crystal	symmetry	functional	electron m* at 2° relative to the a–b plane normal [m_e]	me* along b [m_e]	effective electron mass at 2° to the a direction [m_e]
TlCrO4Br	C2/m	r²SCAN	1.1	2.2	2.6